First-principles data

compound; symmetry; system; theory; VBM depth below vacuum [eV]
InS (indium monosulfide); P-6m2, No. 187; 2D form, 3 monolayers; PBE+D3(BJ); 5.97